Calculated properties

crystal & symmetry & case & lab value & theory & remark & result \\
\hline
amorphous InGaZnO$_{4}$ (a-InGaZnO$_{4}$) & - & O atom (bonded to 3 Ga; 2.64 Å from the defect) at an O vacancy (charge +2; the missing O was bonded to 1 In, 2 Ga and 1 Zn; nearest metals Ga at 2.3 Å, In at 2.4 Å, Ga at 2.5 Å, Ga at 2.8 Å and Zn at 2.9 Å) & - & DFT (r2SCAN) & such values missed their lab check; a learned potential made the glass & ¹⁷O C_Q 5.86 MHz; electric field gradient asymmetry parameter 0.19 \\
bulk SnO$_{2}$ (P42/mnm) in which Nb substitutes for 4.17 mol% of the Sn (dopant density 1.1×10²¹ cm⁻³) & - & periodic dopants in charge state q = 0, undoped lattice parameters from r2SCAN, w/o SOC & - & DFT (r2SCAN) & the same calculation in HSE06 missed its lab check; dopant states pin the Fermi level, so the carrier count is an estimate & Fermi level position above the VBM 2.576 eV; upward shift of the absorption onset energy 0.879 eV \\
reaction cyclo[C(CCH)CCHCHCHCH]* → cyclo[C(C)CCHCHCHCH]* + CH* on Mo(110) precovered with 10.7 O per nm² & - & 1.12 nm² of surface per periodic cell & - & r²SCAN+rVV10//rev-vdW-DF2 & not checked against measurements; the layer rearranges into a higher form than its reference, and a lower one may exist; the layer has a lower arrangement that the search missed & Δ$_{r}$E for separately adsorbed species -0.15 eV \\
[Zr(O$_{2}$)(OH)$_{2}$(H$_{2}$O)$_{2}$] dissolved in water & - & roughly trigonal prismatic, singlet, ligand bound by 2 O; ligand, in any protonation state: peroxide & - & B3LYP-D4/C-PCM with 12 explicit outer waters & - & mean zirconium–ligand oxygen bond length 2.042 Å; Zr–O(H) bond length (avg.) 2.047 Å; Zr–water bond distance (avg.) 2.258 Å; n$_{HB}$ donated to outer-shell waters 6; n$_{HB}$ accepted from outer-shell waters 6 \\
gas-phase reaction SiCl4 + H2S → SiCl3(SH) + HCl & - & - & - & r²SCAN-D4//PBE0-D3(BJ) & not checked against measurements & molar enthalpy of reaction, Δ_rH_m, at 298 K 31.8 kJ mol⁻¹ \\
(101) face of α-cristobalite (SiO$_{2}$) bearing 4.9 single silanol groups per square nanometer & - & inhibitor layer of (dimethylamino)trimethylsilane (bound by SiMe3(NMe2) + H* → SiC3H9* + C2H7N), cell footprint 1.63 nm² & - & HSE06-D3(BJ)//r²SCAN+rVV10 & r2SCAN+rVV10 missed its lab check on layers' densities and losses & saturation density of molecules, until sites are exhausted or further molecules bind over 0.5 eV more weakly than the first 2.5 molecules per nm² \\
monoclinic HfO2 & P21/c & Mn on Hf's site, charge -2, spin 5/2, about C1 symmetry, nucleus: Mn with 7 O at 2.09 to 2.44 Å, part of the defect and with the most spin & - & hybrid DFT (HSE06) & - & Voronoi atomic spin population ρ 4.660 electrons; PAW-sphere s spin population of the atom 0.018 electrons; p contribution to the site's PAW-sphere spin magnetisation 0.021 electrons; d-projected spin magnetization within the atom's PAW sphere 4.544 electrons \\
bare W(110) & - & ordered monolayer of the thiol C6H6S (R-SH → RS* + ½ H2, R = phenyl), 3.54 molecules per nm², 1 per cell & - & rev-vdW-DF2 & this kind of calculation missed its lab check & monolayer thickness (top atom of the uncoated surface to top atom of the molecules, excluding H) 5.0 Å \\
HfCp(NMe2)3 adsorbed on Si(100)-(2×1), with one F on each dimer atom & - & undissociated, 0.85 molecules/nm² & - & r²SCAN+rVV10 & partly dissociated, with a bond stretched by over 18%; at best metastable, as a reacted form is lower in r2SCAN+rVV10 & q$_{ads}$ (Bader, net) 0.13 e; ΔE$_{vac}$ on adsorption -1.49 eV \\
tetragonal CuNb$_{4}$Si & P4/mcc, no. 124 & at the r2SCAN equilibrium geometry & - & r²SCAN + Boltzmann transport with a constant mean free path & this method missed its lab check; the mean Hall coefficient's sign depends on the scattering that is assumed; the bands' parts of the mean Hall coefficient nearly cancel, so unequal scattering could change even its sign; so anisotropic that a polycrystal's value can lie far from the mean & ordinary low-field Hall coefficient R$_{H}$ for B ∥ a at 295 K (negative for electrons) -1.22 ×10⁻¹⁰ m³/C; 295 K low-field ordinary Hall coefficient (B along c, electrons negative, holes positive) 2.77 ×10⁻¹⁰ m³/C; low-field ordinary Hall constant at 295 K, averaged over field directions (positive if hole-like) 0.108 ×10⁻¹⁰ m³/C \\
XeF2 adsorbed on bare TiN(100) & - & coverage 0.86 per nm², reacted: split into Xe (on Ti) and 2 × F (on Ti), 2 Xe-F bonds opened & - & rev-vdW-DF2 & - & d$_{min}$(F_ads-Ti_surf) 1.83 Å \\
reaction Ru(dmpd)2(g) + 3/2 (CH3)3CNH2(g) → Ru(s) + 37/4 C2H4(g) + 3/2 HCN(g) & - & dmpd: 2,4-dimethylpentadienyl & - & ωB97M(2) with measured sublimation enthalpies & the same calculation in ωB97M-V missed its lab check & enthalpy change of the reaction at 298 K 8.25 eV \\
Al(C$_{2}$H$_{5}$)Br$_{2}$(ads) → Al(C$_{2}$H$_{5}$)Br(ads) + Br(ads) on Al-terminated Al$_{3}$Ta(110) & - & - & - & rev-vdW-DF2 & this method puts whole depositions too far uphill & Δ$_{r}$E for separately adsorbed species 0.37 eV \\
W/o-Hf$_{0.5}$Zr$_{0.5}$O$_{2}$/W stack in short circuit ((001)-oriented Pca2_1 film, (111)-oriented metal) & - & 8 cation planes thick, ordered alloy, bcc W strained to fit the film, abrupt single-domain model, polarization counted from cubic fluorite, planes counted from the interface that the polarization points away from & - & r²SCAN+rVV10 & not checked against measurements; the electrode is strained by up to 6.7% & N(E$_{F}$) in cation plane 7 0.0087 per eV per cation; N(E$_{F}$) in cation plane 8 0.19 per eV per cation \\
the gas-phase reaction AlCl2(OiPr) → AlHCl2 + Me2CO & - & - & - & transition-state theory on ωB97M-V//PBE0-D3(BJ) & not checked against measurements; the saddle lies below the separated products & log10[k∞(200 °C)/s⁻¹] -0.2; log10[k∞(300 °C)/s⁻¹] 2.2; log10[k∞(400 °C)/s⁻¹] 3.9 \\
alpha-aluminum oxide & - & N$_{O}$-Va$_{O}$, charge +1, atom: N with 4 Al at 1.84 to 1.93 Å, part of the defect & - & PBEsol ΔSCF on r²SCAN geometries & such values missed their lab check & N 1s core-level binding energy shift relative to substitutional N on the O site in charge state -1 1.48 eV \\
O⁺ fragment ion production via e⁻ + RuO$_{4}$ → RuO$_{3}$ + O⁺ + 2e⁻ in the gas phase & - & - & - & CCSD(T)//ωB97X-D3(BJ) & not checked against measurements; some of this molecule's thresholds have a large triples correction & reaction threshold energy from thermochemistry at 0 K 17.39 eV \\
the gas-phase reaction MoF3Cl2 → MoF3Cl + Cl & - & - & - & r²SCAN-D4//PBE0-D3(BJ) & - & bond dissociation enthalpy, ΔH_298 273.3 kJ mol⁻¹ \\
cubic InPd & Pm$\bar{3}$m, no. 221 & - & a = 3.249 Å (B2) & DFT (PBEsol) & - & length of lattice vector a 3.2473 Å \\
gas-phase reaction [GaI3]2 → 2 GaI3 & - & - & - & CCSD(T)//PBE0-D3(BJ) & - & Δ$_{diss}$H(298 K) 75.3 kJ mol⁻¹ \\
surface reaction NCCN_ads → CCN_ads + N_ads on single-crystal Rh(111) & - & - & - & optB88-vdW//rev-vdW-DF2 & the same calculation in rev-vdW-DF2 missed its lab check & forward activation barrier from the adsorbed reactant 0.79 eV \\
a-In–Ga–Zn–O with cation ratio In:Ga:Zn = 1:3:2 & - & O atom (bonded to 2 Ga and 1 Zn at 1.80 to 1.92 Å), quenched sample no. 2, free of defects & - & DFT (r2SCAN) & such values missed their lab check; a learned potential made the glass & ¹⁷O C_Q 5.38 MHz; electric field gradient asymmetry parameter 0.48 \\
a-Si$_{3}$N$_{4}$ with 4.3 NH$_{2}$/nm² and 4.3 NH/nm² & - & reaction NH2* + OctSH → C8H17S* + NH3 (OctSH = 1-octanethiol), 2.33 nm² supercell, gas pressure 10 Pa & - & transition-state theory on HSE06-D3(BJ)//r²SCAN+rVV10 & r2SCAN+rVV10 missed its lab check on sticking probabilities; its edge-sharing tetrahedra may be unusually reactive; one patch of a glass that a learned potential made; the slab has a lower form & log10 of net reaction events per site per second at 150 °C, disregarding competing reactions -3.8; log10 of net reaction events per site per second at 250 °C, disregarding competing reactions -3.7; log10 of net reaction events per site per second at 350 °C, disregarding competing reactions -3.6; log10 of net reaction events per site per second at 450 °C, disregarding competing reactions -3.6 \\
monolayer MoS2, with one top S in 16 missing & - & etch step Cl2(g) → Cl (held as an anion, near the surface but with no covalent bond to it) + Cl (on 3 Mo) (Cl2 breaking its Cl-Cl bond), 1.40 nm² cell & - & r²SCAN+rVV10 & charges from the smooth valence density & overall Bader (AIM) charge on the atoms of gas-phase origin with the products adsorbed on the surface -1.02 e \\
I substituting for one Al atom in the top layer of Al/Rh-terminated RhAl(110) & - & I shifts off the site during geometry optimization & - & RPBE on rescaled rev-vdW-DF2 geometries & the same calculation in rev-vdW-DF2 missed its lab check on pure metals & substitution energy of I for Al (I referenced to gas-phase HI minus ½ H$_{2}$, Al to solid Al) 1.02 eV; E$_{seg}$ (vs. equivalent site 4.3 Å deep, negative when this site is preferred) -5.52 eV \\
(01$\bar{1}$2) surface of α-AlF$_{3}$ at its pentacoordinate site & - & reaction Al(py)* + pyridine(g) → Al(py)2* (py = pyridine) at a top Al atom (originally bonded to 5 F), simulation cell with a 1.92 nm² cross-section parallel to the surface & - & ωB97M-V//r²SCAN+rVV10 & not checked against measurements; a state may be metastable & reaction energy of ligand uptake 0.75 eV \\
the reaction SiClCH3* → SiCH3* + Cl* on Si-terminated NiSi2(111) & - & - & - & RPBE//rev-vdW-DF2 & not checked against measurements & Δ$_{r}$E for separately adsorbed species -0.31 eV \\
hydroxylated monoclinic ZrO$_{2}$($\bar{1}$11) facet bearing 4.5 bridging OH groups per square nanometer & - & reaction Si(nPr)(OMe)3 → Si(nPr)(OMe)2* + OMe* (Si(nPr)(OMe)3 = trimethoxy(propyl)silane), cell footprint 1.33 nm² & - & ωB97M-V//r²SCAN+rVV10 & r2SCAN+rVV10 missed its lab check on barriers; includes a rearrangement of the surface & E$_{a}$ from the adsorbed state 0.56 eV \\
tetragonal perovskite BTO & - & W$_{Ba}$ defect & - & hybrid DFT (HSE06) & the perfect host is probably unstable at 0 K; this charge state isn't settled & d$_{NN}$(W–O) at q = +4 1.82 Å; off-centre displacement of the W atom at charge +4 1.03 Å; d$_{NN}$(W–O) at q = +3 1.79 Å; off-centre displacement of the W atom at charge +3 1.06 Å; d$_{NN}$(W–O) at q = +2 1.97 Å; off-centre displacement of the W atom at charge +2 1.01 Å \\
Al(N(CH$_{3}$)$_{2}$)Cl$_{2}$ adspecies on (110)-oriented, aluminum-terminated gamma TiAl & - & - & - & optB88-vdW//rev-vdW-DF2 & the same calculation in rev-vdW-DF2 missed its lab check on binding energies & free energy of adsorption with harmonic vibrational contributions at 200 °C and 10 Pa -1.04 eV; free energy of adsorption with harmonic vibrational contributions at 300 °C and 10 Pa -0.75 eV; free energy of adsorption with harmonic vibrational contributions at 400 °C and 10 Pa -0.47 eV \\
a-In–Ga–Zn–O with cation ratio In:Ga:Zn = 1:2:1 & - & Zn atom (bonded to 4 O; to 5 O without the defect; 1.81 Å from the defect) at an O vacancy (charge 0; the missing O was bonded to 1 In, 1 Ga and 1 Zn; nearest metals Ga at 1.6 Å, Zn at 1.8 Å, In at 2.0 Å, Zn at 3.4 Å and Ga at 3.5 Å) & - & LAK on r²SCAN geometries & such values missed their lab check; a learned potential made the glass & ⁶⁷Zn C_Q 6.6 MHz \\
L12 Pt$_{3}$Ti & - & - & - & RPBE + Boltzmann transport with electron-phonon scattering & the same calculation in r2SCAN missed its lab check on Hall coefficients for a constant mean free path & ordinary low-field Hall coefficient R$_{H}$ at 295 K (negative for electrons) 30.5 ×10⁻¹⁰ m³/C; μ$_{Hall}$ (T = 295 K, e-ph scattering only) 210 cm²/(V s) \\